Computed values

r²SCAN energies of spin-polarised determinants predicts that the NV⁻ center in 3C-SiC with Sn at a side site and Ge at a back site under (+0.9, +2, −1.6)% strain has a zero-spin state above the triplet of 0.12 eV.